First-principles data

r2SCAN+rVV10 predicts that a 2D form of AgC2S2O6F6 (P-1) (layer count 2) has an E_vac − EF of 7.01 eV.
GGA-PBEsol predicts that the (311) surface of Pd3In (Pm-3m) (6.0 Å film) has a density of states N(E) averaged over approximately EF ± 0.2 eV of 0.717 states/eV per atom.
r²SCAN gives the Y_{Ca} defect in intermetallic CaMgAl4 (F-43m) (1 out of 8) a substitution energy E_sub of -0.74 eV.
PET-MAD-S 1.6 (machine-learned potential) predicts that the (110) surface of Cs2KIrF6 (Fm-3m) (6.4 Å film) has a surface formation energy of 0.43 J/m^2.
r²SCAN gives Fe substituting for Zn in wurtzite ZnSe (P63mc) (5.56% Fe) a length of lattice vector a of 4.001 Å, a c-axis length of 6.572 Å, a mean distance between the dopant and its 4 nearest neighbours of 2.453 Å and a volume change per atom of 0.088 %.
HSE06 gives a neutral Al vacancy in Ga2AlNAs2 (Cm) (36-atom cell) a density of states N(E) averaged over approximately EF ± 0.4 eV of 0.164 states/eV per atom.
r²SCAN predicts that a (100)-oriented film of CaMn2NP (approximately 7 Å thick, indexed in the unit cell of the ordered structure) has a density of states N(E) averaged over approximately EF ± 0.2 eV of 0.338 states/eV per atom, a spin polarization near EF of -11.26 % and a highest spin moment of any atom of 2.672 μ_B.
HSE06 predicts that a (110)-oriented film of intermetallic Ir2CoZn (thickness t ≈ 8 Å) has a computed band gap of 0.00 eV.
r2SCAN+D3(BJ)-ATM predicts that the V_{Li}[0] defect in Li4Ca3Si2N6 (C2/m) (30-atom supercell) (remark: doubtful: the moment doesn't fit the electron count, so bands are partly filled on this k-mesh) has a total magnetic moment per cell of 0.666 μ_B and a highest spin moment of any atom of 0.078 μ_B.
TASK predicts that the S_{i}[0] defect in ordered MoS1.2Se0.8 (Cm) (30-atom supercell) has a computed largest spacing between adjacent energy levels near the Fermi level of 1.016 eV and a computed occupied-unoccupied gap of 1.016 eV.
r²SCAN predicts that Ni substituting for Pd (9-fold site) in CaPd4Ga6 (P-6m2) (1 in 12) has a density of states N(E) averaged over approximately EF ± 0.4 eV of 0.336 states/eV per atom.
HSE06 gives the Zn_{Al} defect (site 1 of 2) in In2GaAl3Sb6 (indium gallium aluminum antimonide) (Pmm2) (1 out of 6) a computed largest spacing between adjacent energy levels near the Fermi level of 1.040 eV and a computed occupied-unoccupied gap of 0.000 eV.
r2SCAN+SOC gives a (110) slab of Ge2SbTe4 (C2/m) (d_slab = 11.6 Å) a density of states N(E) averaged over approximately EF ± 0.2 eV of 0.279 states/eV per atom.
HSE06 predicts that a (010) slab of Li5NBr2 (Immm) (d_slab = 12.0 Å) has a computed minimum direct energy gap of 2.256 eV.
r2SCAN-L gives Cu4Si (copper silicide) (I4/m) a computed band gap of 0.00 eV.
HSE06 gives a (100) slab of Cd3Zn3S4Se2 (C2) (d_slab = 12.1 Å) a computed minimum direct energy gap of 2.697 eV.
EAM (force field) gives intermetallic Ni12AlAgCu2 (P-1) a Voigt–Reuss–Hill shear modulus of 57.01 GPa, a Young's modulus (Voigt–Reuss–Hill average) of 149.7 GPa, a highest phonon frequency at q = 0 for the cell used in the calculation of 332.8 cm⁻¹, a Ni6AgCu–Ni6AlCu mixing energy (C2/m endmembers as reference) of -0.279 meV atom⁻¹, a Poisson's ratio νH in the Hill approximation of 0.313 and an aggregate compressional wave velocity VP of 4.951 km/s.
r²SCAN predicts that a neutral Pd vacancy (next to 8 Pd and 4 Zr) in ZrPd6Ga (P4/mmm) (32-atom cell, from the pure elements) has a ΔEf of 1.99 eV.
SevenNet-l3i5 (machine-learned potential) gives the Fe_{Ir} defect in intermetallic IrPt2 (P-3m1) (1 out of 9) a substitution energy E_sub of 0.29 eV.
WC gives Hf2Nb2VC5 (R-3m) a density of states N(E) averaged over approximately EF ± 0.4 eV of 0.331 states/eV per atom.
vdW-DF-cx gives the V_{Hf}[0] defect in ordered Hf0.5Ti0.5Zn (Fm-3m) (32-atom supercell) a density of states N(E) averaged over approximately EF ± 0.4 eV of 0.811 states/eV per atom.
LDA+U gives the Mn_{Si} defect in Ba3SiO5 (I4/mcm) (1 out of 4) a total magnetic moment per cell of 3 μ_B and a highest spin moment of any atom of 2.622 μ_B.
PET-OMat-S (machine-learned potential) predicts that Sc2Ni3Si (scandium nickel silicide) (P6_3/mmc) has a Voigt–Reuss–Hill shear modulus of 78.45 GPa, a Young's modulus (Voigt–Reuss–Hill average) of 198.4 GPa, a second-order elastic constant C11 of 265.9 GPa, a second-order elastic constant C12 of 70.04 GPa, a second-order elastic constant C13 of 78.12 GPa and a second-order elastic constant C33 of 278.9 GPa.
HSE06 predicts that a (110) slab of Hf3Se (hafnium selenide) (Cmcm) (d_slab = 10.1 Å) has a computed band gap of 0.00 eV.
HSE12s predicts that intermetallic BaCu2Ga5 (Immm) has a density of states N(E) averaged over approximately EF ± 0.2 eV of 0.286 states/eV per atom.
r²SCAN gives the Ca_{Cu} defect (site 1 of 2) in Cu3Nb2O8 (copper niobium oxide) (P-1) (1 out of 6) (remark: not the ground state) a length of lattice vector a of 5.207 Å, a b of 5.547 Å, a c-axis length of 6.124 Å, a mean distance between the dopant and its 4 nearest neighbours of 2.211 Å and a volume change per atom of 2.101 %.
GGA-PBEsol predicts that the (110) surface of InSn2Sb (I-42d) (4.6 Å film) has a surface formation energy of 0.50 J/m^2.
optPBE-vdW gives the Co_{Pt} defect (4-fold site) in Sr2Pt3ZnGe4 (strontium platinum zinc germanide) (P-4m2) (x_Co = 6.67%) a density of states N(E) averaged over approximately EF ± 0.4 eV of 0.451 states/eV per atom.
GGA-PBEsol predicts that a (100) slab of intermetallic LaCoAl (Pbcm) (d_slab = 5.6 Å) has an E_vac − EF of 2.31 eV.
optPBE-vdW gives the Ag_{Mg} defect in intermetallic CaMgGa2 (P4/mmm) (1 out of 8) (remark: doubtful: it includes the strain energy of another functional's geometry) a substitution energy E_sub of 0.52 eV.
GGA-PBEsol gives a (110)-oriented film of ThSb (thorium antimonide) (thickness t ≈ 11 Å) a length of lattice vector a of 3.809 Å, a b of 5.386 Å, a mean NN distance of 3.233 Å and a thickness between the outermost atoms of 8.305 Å.
r²SCAN gives a (100) slab of SrTiN2 (strontium titanium nitride) (P4/nmm) (d_slab = 9.6 Å) an E_vac − E_CBM of 1.88 eV.